First-principles data

Crystal, Symmetry, Case, Theory, Work function [eV]
Mn2FeB2, P4/mbm, "(101) surface, 7.7 Å film", GGA-PBEsol, 4.31
BiSb3Se4Te2, -, "tellurium-site bromine (Br_Te) (next to 1 Bi and 5 Sb) in a sheet, on 1 of 4 sublattice sites", HSE, 4.68